ordered CuS₀.₅Se₀.₅ (P6̄m2, No. 187), at 9 gigapascals
functional: DFT (PBE)
volume: 17 Å³ per atom

ordered SnS₀.₅Se₀.₅ (Pmn2₁, No. 31), uniaxial strain ∥ [001]: +1%
functional: rev-vdW-DF2
calculated smallest direct gap: 0.868 eV